Simulation summary

| Crystal | Symmetry | System | Theory | Work function φ [eV] |
|---|---|---|---|---|
| CsTh2Pa2As5 (cesium thorium protactinium arsenide) | R-3m | (0001) face | DFT-PBE | 1.1 |
| YAuTl | F-43m | (100) surface | DFT-r2SCAN | 3.7 |
| Mo3Sb7 (molybdenum antimonide) | Im-3m | (211) face | DFT-r2SCAN | 4.5 |
| La-Au compound LaAu | Fm-3m | (311) face | DFT-PBE | 3.1 |
| L10 AlTi(110) surface | - | - | DFT-PBE | 4.0 |
| B2 IrHf(110) surface | Pm-3m | - | DFT-PBE | 4.0 |
| CsIr2Si2 (cesium iridium silicide) | Fddd | (110) face | DFT-r2SCAN | 3.1 |
| La-Nb compound LaNb4 | P4/nmm | (001) face | DFT-PBE | 2.7 |
| Ba-Pr-Ni compound BaPr4Ni5 | Cmcm | (010) face, spin-restricted | DFT-r2SCAN | 2.0 |
| ThPt2Ge2 (thorium platinum germanide) | P4/nmm | (102) face | r2SCAN+rVV10 | 4.2 |
| LiBaPdGe (lithium barium palladium germanide) | P21/m | (100) face | DFT-PBE | 2.5 |
| Lu-In compound Lu3In5 | Cmcm | (110) face | DFT-PBE | 4.0 |